formula, system, theory, remark, result
the reaction Ir(hfac)(CO)2* → Ir(CO)2* + hfac* on Ir(111) precovered with 4.3 C2H5 per nm², "1.61 nm² cell, hfac: hexafluoroacetylacetonate", optB88-vdW//rev-vdW-DF2, "the same calculation in rev-vdW-DF2 missed its lab check on clean surfaces' barriers; the barrier may be too high, as the path starts above the reactants' lowest state", Ea from the adsorbed reactant 2.10 eV
Al(CH3)2Cl* → Al(CH3)Cl* + CH3* on Al-terminated Al3Ta(110) with 17.2 preadsorbed Al atoms/nm², periodic surface cell of 1.4 square nanometres, RPBE//rev-vdW-DF2, -, Ea from the adsorbed reactant 0.43 eV; transition-state energy referenced to the vapour-phase reactant 0.25 eV
Ru(0001) slab with an ordered (2×2) overlayer of O adatoms in threefold hcp positions (¼ monolayer), "C atom (in a molecule with no bond to the surface; bonded to 3 H and Si; C-Si 1.86 Å; one of 2 alike) of intact adsorbed SiMe3(OEt), surface concentration Γ = 0.99 nm⁻²", r²SCAN ΔSCF on r²SCAN+rVV10 geometries, not checked against measurements; the hole is probably overscreened in this small cell, "core-level C 1s binding-energy shift (relative to C bonded to 3 H and Si in gaseous SiMe3(OEt), after adding the adsorbate-free surface's work function) -0.14 eV; final-state (screening) part of the C 1s shift (relative to C bonded to 3 H and Si in gaseous SiMe3(OEt), after adding the adsorbate-free surface's work function) -1.28 eV"
formation of Ru(CH2CHCHCH2)(SiH2Cl)Cl(CO)2 from Ru(CH2CHCHCH2)(CO)2 and SiH2Cl2 by gas-phase oxidative addition, -, PW6B95-D3(BJ)//ωB97X-D3(BJ), the same calculation in ωB97M-V missed its lab check on transition metals' reaction enthalpies, ΔrH(298 K) -57.2 kJ/mol
the reaction MoO(OH)Cl2* + H* → MoOCl2* + H2O* on Si-terminated Mo5Si3(110), -, harmonic transition-state theory on rev-vdW-DF2, "this method missed its lab check on barriers; close to its periodic image, so may depend on the cell's size; the barrier may be far too high, as the path may not begin at the reactant's lowest pose; only an estimate, as no saddle converged", "log10 of the site-normalized backward rate constant in s⁻¹ at unit coverages, 300 °C 4.9"
β-Si3N4(0001) with 6.0 NH2/nm² and 6.0 NH/nm², "band of the symmetric N-H stretch of weakly hydrogen-bonded NH2 bonded to Si (2 modes per cell) at the reacting site after the step N-H* + HfI4 → N-HfI3* + HI, slab model with a cell area of 1.5 nm²", PBEsol, such values missed their lab check in r2SCAN+rVV10; the product may have lower forms, harmonic band position averaged over modes with intensities as weights 3285 cm⁻¹
"Hf-O bond scission of Hf(OSiH3)2(OH)-OSiH3 by water in aqueous solution, as a cluster model of Hf silicate", "hydrolysis pathway, in pure water, 3 extra water molecules treated explicitly", PBE0-D3(BJ)/SMD//B3LYP-D4, "this method missed its lab check; includes the metal's uptake of water; the metal may hold too few waters; forms with a further bridge, which can be much lower, were left out", "ΔGRC relative to isolated reactants (T = 25 °C) -31.0 kJ/mol; transition-state Gibbs energy with respect to the separated reactants (Hf–O scission, 25 °C) 19.0 kJ/mol; product-complex free energy at 25 °C, referenced to the free reactants -13.9 kJ/mol"
InGaZnO4 (R3m) with As on 11.1% of the Zn sites (1.4×10²¹ cm⁻³), "crystal with Ga and Zn in separate layers, periodic array of neutral dopants, at the undoped r2SCAN lattice, site symmetry 1, no spin-orbit coupling", r2SCAN, "not checked against measurements; another form is close in energy, and other methods may prefer it", "Fermi-surface band velocity as a fraction of the undoped band's, corrected for folding by the dopant superlattice 0.94; unfolded-band spectral weight at kF 87 %; fraction of the band's weight on arsenic at the Fermi surface 1.6 %; projected weight of the undoped band on the atom to be replaced, at the Fermi surface 0.8 %"
amorphous InZnO_x (In/Zn = 1/5), "Zn atom (neighbours O at 1.97, 1.97, 1.99 and 2.04 Å; nearest metal Zn at 2.93 Å; 4.66 Å from the defect) at an O vacancy with one H 2.1 Å away (charge 0; as H on metal; the missing O was bonded to 4 Zn; the metals nearest to the vacant site are Zn at 1.9 Å, Zn at 2.0 Å, Zn at 2.1 Å, Zn at 2.4 Å and Zn at 2.7 Å)", r2SCAN, not checked against measurements; a learned potential made the glass; it may ionize in a larger cell; the isotropic part lacks core polarization; this form is never the stable one in HSE06, isotropic part of the ⁶⁷Zn hyperfine interaction 18.1 MHz; ⁶⁷Zn hyperfine principal value (smallest in magnitude) 17.7 MHz; ⁶⁷Zn hyperfine coupling Ayy (intermediate-magnitude principal value) 17.8 MHz; principal ⁶⁷Zn hyperfine coupling constant of largest magnitude 18.7 MHz
formation of H* and I* from HI* on Si-terminated tetragonal WSi2(112) precovered with 14.5 × 10¹⁴ F atoms/cm², periodic surface cell of 1.24 square nanometres, harmonic transition-state theory on optB88-vdW//rev-vdW-DF2, "the same calculation in rev-vdW-DF2 missed its lab check on clean surfaces' barriers; the layer has a lower arrangement that the search missed; the surface itself rearranges; counts from the reactant's rearranged layer; the top may be too high, as its layer is in a higher form than the reactant's; may include a further rebuilding of the surface", "log10 of the reactive sticking coefficient at 300 °C, neglecting site blocking by the layer -5.5"
Ge(100)(2×1)-Cl (one Cl atop each dimer atom) with 1.6 F per nm² substituted for Cl, in-plane supercell area: 1.28 nm2, rev-vdW-DF2//r²SCAN+rVV10, r2SCAN+rVV10 missed its lab check on level shifts, "shift of the vacuum level from the unmodified surface, relative to the potential deep in the slab 0.14 eV"
bare Co(0001), "ordered monolayer of the thiol C12H10S (R-SH → RS* + ½ H2, R = biphenyl-4-yl), 4.76 molecules per nm², 2 per cell", BEEF-vdW on rev-vdW-DF2 geometries, not checked against measurements; uncertain by about 0.2 μB, change in slab spin moment due to the molecular overlayer (ferromagnetic state) -0.4 μB per molecule
"beryllium-doped ZnO, hexagonal BN-like polymorph with planarity enforced, 25% cation-site doping", "on a wurtzite-phase (0001) template at +3% epitaxial strain, single quasirandom Zn36Be12O48 supercell", r²SCAN+rVV10, -, effective coordination number of zinc 3.8; average bond distance of Zn to its bonded neighbors 1.961 Å; effective coordination number of beryllium 3.0; average bond distance of Be to its bonded neighbors 1.605 Å; effective coordination number of oxygen 2.7; average bond distance of O to its bonded neighbors 1.785 Å
baddeleyite (ZrO2), "Re_Zr center, Δμi = 0 for all elements, relative to the elemental phases", HSE06, a hybrid suits this metal reservoir poorly; not checked against measurements, formation energy at the VBM for charge state -3 22.00 eV
reaction Ti(N(CH3)2)4* → Ti(CH3NCH2)(N(CH3)2)3* + H* on Si/Ti-terminated C54-TiSi2(131) (axes a < b < c), -, RPBE//rev-vdW-DF2, this method puts whole depositions too far uphill, energy of reaction with all species adsorbed separately -0.21 eV
the product complex of the gas-phase ligand exchange CoCl2 + Al(N(CH3)2)3 → Co(N(CH3)2)Cl + Al(N(CH3)2)2Cl, quartet, r²SCAN-D4//ωB97X-D3(BJ), not checked against measurements, "H(298 K) − ΣH(free reactants, 298 K) -240.8 kJ/mol"
vacant O site near the interface of the Hf0.5Zr0.5O2/SiO2 stack on the (001) face of Si, "first SiO2/Hf0.5Zr0.5O2 interface (no. 2), 0.9 Å into the amorphous SiO2, site bonded to 1 Si + 1 Zr", TASK, one site in one model; one charge is only metastable; the same calculation in HSE06 missed its lab check, Fermi energy relative to the Si VBM at which charge states +1 and 0 are equally stable -0.18 eV
otherwise clean InP(111)A (2×2), "reaction AsH2C(CH3)3(g) + Cl* → AsHC(CH3)3* + HCl(g) (exchange with a surface group; the molecule's H atom bonds to the surface group's Cl atom, and the rest of the molecule stays on the surface) at a surface In atom, H adsorbed on a neighbouring P atom, 1.80 nm² slab cell", r²SCAN+rVV10, -, zero-point energy correction to the activation energy from the adsorbed state -0.05 eV; difference in zero-point energy between the transition state and the separated reactants -0.04 eV; ZPE shift of the initial-state adsorption energy (before reaction) 0.01 eV; zero-point energy correction to the reaction energy from the separated reactants to the separated products -0.06 eV
the first intermediate in the aqueous cleavage of the Si-N bond of Si(NHSiH3)2(NH2)-NH2 (a cluster model of silicon nitride) by H2PO4⁻, "3 further explicit waters, etchant at 1 mol/L, associative path; at this point: adduct", ωB97M-V/SMD//B3LYP-D4, -, Si-N Wiberg bond order (bond to the leaving group) 0.74; central Si atomic charge (IAO) 1.71 e; IAO atomic charge on the departing N atom -1.00 e; Wiberg bond index (WBI) for the new Si-O bond 0.50
reaction Hf(CH3)Cp2* → HfCp2* + CH3* on Si-terminated HfSi(210) (axes b < c < a), -, harmonic transition-state theory on RPBE//rev-vdW-DF2, -, "log10 k_fwd (s⁻¹) at 200 °C 5.3; log10 k_fwd (s⁻¹) at 300 °C 6.6; log10 k_fwd (s⁻¹) at 400 °C 7.6; log10 of the site-normalized backward rate constant in s⁻¹ at unit coverages, 300 °C 13.1"
exchange reaction PtCl2(CO)2(g) + Ga(CH3)3(g) → Pt(CH3)Cl(CO)2(g) + Ga(CH3)2Cl(g), -, ωB97M-V//ωB97X-D3(BJ), -, Eckart tunnelling factor κ at 100 °C for the highest TS 1; Eckart tunnelling factor κ at 200 °C for the highest TS 1; Eckart tunnelling factor κ at 300 °C for the highest TS 1; Eckart tunnelling factor κ at 400 °C for the highest TS 1
"aminated m-HfO2(001) (3.8 bridging NH2/nm², 3.8 bridging OH/nm²)", "etch step *Hf + *OH + HF(g) + H2O(g) → *Hf-F + H2O(g) + H2O(g) (HF turning OH into H2O, with H2O as the proton's relay), in-plane supercell area: 1.06 nm2", HSE06-D3(BJ)//r²SCAN+rVV10, "not checked against measurements; a barrierless path may exist; a higher saddle may lie on the way; other bonds change too; the path doesn't form the gaseous product; the surface is metastable, as it has a lower form", "overall activation energy with desorption included, taken as the largest climb from any state to a later one 1.55 eV"
bare w-ZnO(10-10), "O atom (bonded to H and C; donating an H bond to O) of intact adsorbed HCOOH, surface concentration Γ = 0.75 nm⁻²", PBEsol ΔSCF on r²SCAN+rVV10 geometries, "not checked against measurements; at best metastable, as a reacted form is lower", O 1s core-level shift with respect to the O atom bound to H and C in gaseous HCOOH -2.85 eV
otherwise clean GaAs(001)-β2(2×4), "reaction Ga(C2H5)2* → GaC2H5* + H* + C2H4(g) (β-hydride elimination; the group's β H atom goes to a surface As atom that is two bonds from its site) at a threefold atom at the trench's edge and the dimer atom that it bears (Ga-H and As-Ga(C2H5)2), 2.55 nm² cell", RPBE//r²SCAN+rVV10, not checked against measurements, "ΔE‡ (largest minimum-to-saddle-point energy rise) 2.24 eV; reverse activation energy from the adsorbed products 0.51 eV; overall reaction barrier, maximum energy rise from any state to a subsequent state, including product desorption 2.24 eV"
"(110) surface of molybdenum, initially bare, with 1.2 fluorine atoms added per square nanometer", "recoil ejection of Mo from the surface, Mo kicked along the outward surface normal with 8.21 eV, bonded by 10 Mo-Mo and 1 Mo-F bonds, 1.48 Å beneath the topmost atom, 0.84 nm² supercell, T = 0 K, single trajectory", r²SCAN molecular dynamics, -, PE gain (t = 137.67 fs) 6.77 eV; PE gain (t = 176.9 fs) 6.79 eV; PE gain (t = 225.93 fs) 7.22 eV
aqueous-phase reaction Ge(SiH3)3-OH + OH⁻ breaking the Ge-O bond (cluster model of SiGe), "3 added explicit waters, c(etchant) = 1 mol/L, along the associative path", ωB97M-V/C-PCM//B3LYP-D4, this method missed its lab check; the change with temperature is unreliable, log10 of the Eyring rate constant per bond (s⁻¹) at 80 °C and 1 M etchant 7.1
cubic diamond (C), "Os_C center, charge -1, spin 1/2, about C3v symmetry, nucleus: C with 4 C at 1.51 to 1.55 Å, 3.82 Å from the atom with the most spin, mean of 3 alike", r²SCAN on HSE06 geometries, in a test radical the isotropic part was over 25% off the all-electron value, ¹³C isotropic hyperfine parameter a_iso 48.4 MHz; dipolar ¹³C hyperfine coupling constant T (A∥ = a_iso + 2T) 2.08 MHz
reaction ScCp2Cl(g) + SiCl4(g) + 5/2 H2(g) → ScSi(s) + 5 C2H2(g) + 5 HCl(g), -, r²SCAN+rVV10//rev-vdW-DF2, "this method missed its lab check, putting depositions too far uphill", "ΔE_rxn (electronic) 17.06 eV; ΔrG at 200 °C, pi = 1 bar for every gas 12.22 eV; ΔrG at 300 °C, pi = 1 bar for every gas 11.30 eV; ΔrG at 400 °C, pi = 1 bar for every gas 10.38 eV"
amorphous indium gallium zinc oxide with an atomic ratio of In:Ga:Zn = 5:1:6, "O atom (bonded to 1 Ga and 2 Zn at 1.80 to 1.96 Å), pristine structure from quench run 7", r2SCAN, such values missed their lab check; a learned potential made the glass, ¹⁷O quadrupolar coupling constant C_Q 2.56 MHz; EFG tensor asymmetry 0.74
gas-phase reaction between Hf(CH3O)4 and atomic F yielding Hf(CH3O)3(HCHO) and HF by abstraction, -, transition-state theory with Eckart tunneling on PW6B95-D3(BJ)//ωB97X-D3(BJ), "not checked against measurements; in ωB97M-V at 300 °C it's limited by collisions, so only an upper bound; overstated, as the saddle lies below the reactants", base-10 logarithm of the limiting high-pressure rate constant k∞ in cm³ molecule⁻¹ s⁻¹ at 100 °C -9.3; base-10 logarithm of the limiting high-pressure rate constant k∞ in cm³ molecule⁻¹ s⁻¹ at 200 °C -9.2; base-10 logarithm of the limiting high-pressure rate constant k∞ in cm³ molecule⁻¹ s⁻¹ at 300 °C -9.2; base-10 logarithm of the limiting high-pressure rate constant k∞ in cm³ molecule⁻¹ s⁻¹ at 400 °C -9.2
O interstitial in amorphous In-Ga-Zn-O (In:Ga:Zn = 4:1:1), "at a site where it rests at charge 0 as a peroxide ion, with O bonded to Ga at 2.00 Å, In at 2.26 Å, Zn at 2.30 Å, and O bonded to Zn at 1.99 Å, Ga at 2.03 Å, In at 2.28 Å", HISS, "a learned potential made the glass; not checked against measurements, and a related check on crystals missed; a single hole may be bound too weakly; one site in one model; includes a lasting rearrangement of the glass", (0/-) acceptor level below the conduction band 1.67 eV; (-/2-) double acceptor level below the conduction band 1.47 eV; (0/-) acceptor level above the valence band 1.58 eV; (-/2-) double acceptor level above the valence band 1.79 eV
amorphous HfO2 on amorphous InGaZnO4, O atom (bonded to 1 O at 1.46 Å and 2 Hf at 2.25 to 2.29 Å; bonded to the added O; 1.9 Å into the amorphous HfO2 from the interface) at interstitial O (charge 0; 0.5 Å into the amorphous HfO2 from the interface) in a stack, PBEsol ΔSCF on HSE06 geometries, atoms' shifts narrowly missed their lab check; one small model of the interface, defect-induced shift in the O 1s binding energy of the same atom 2.36 eV; initial-state O 1s binding energy shift relative to the same atom in the defect-free structure 2.23 eV; final-state contribution to the O 1s core-level shift relative to the same atom without the defect 0.13 eV